Mg2AgAu (Fm-3m)
functional: r2SCAN
density: 8.31 g/cm³
energy above competing phases: -7 meV/atom
cohesive energy: 2.86 eV/atom
states at Fermi level: 0.26 per eV per atom

H3 Hf1 Ti1 (#160)
functional: PBEsol
density: 8.27 g/cm³
states at Fermi level: 0.38 per eV per atom

Co1 Si1 Zr1 (#62)
functional: r2SCAN
density: 6.68 g/cm³
energy above competing phases: -37 meV/atom
cohesive energy: 5.84 eV/atom
states at Fermi level: 0.45 per eV per atom

C4 La1 Pr1 (#123)
functional: r2SCAN
density: 5.41 g/cm³
energy above competing phases: 3 meV/atom
states at Fermi level: 0.30 per eV per atom

Cl4 Zr1 (#65)
functional: r²SCAN+rVV10
density: 2.92 g/cm³
energy above competing phases: 67 meV/atom
cohesive energy: 4.34 eV/atom
observed: Cl4 Zr1 (P2/c): density = 2.8 g/cm³ (298 K), cohesive energy = 4.28 eV per atom (heats of formation)

Au1 Cs2 Pd1 (#164)
functional: r²SCAN+rVV10
density: 6.39 g/cm³
energy above competing phases: 17 meV/atom
cohesive energy: 2.61 eV/atom
states at Fermi level: 0.14 per eV per atom

Li3 Rh1 (#164)
functional: r²SCAN+D4
density: 3.71 g/cm³
energy above competing phases: 39 meV/atom
states at Fermi level: 0.29 per eV per atom

Sr2ZnP2 (P-6m2)
functional: PBE
density: 3.85 g/cm³
energy above competing phases: 83 meV/atom
cohesive energy: 3.08 eV/atom
states at Fermi level: 0.07 per eV per atom

Ba1 P2 W2 (#187)
functional: r2SCAN
density: 7.50 g/cm³
cohesive energy: 5.54 eV/atom
states at Fermi level: 0.29 per eV per atom

Cl2 F3 Rb2 Sb1 (#36)
functional: r2SCAN
density: 3.52 g/cm³
energy above competing phases: 5 meV/atom
cohesive energy: 3.54 eV/atom

Mo1 Se4 W1 (#187)
functional: r²SCAN+D4
density: 7.27 g/cm³
energy above competing phases: 23 meV/atom

Sb2 Se2 Te1 (#160)
functional: rev-vdW-DF2
density: 6.09 g/cm³
energy above competing phases: -4 meV/atom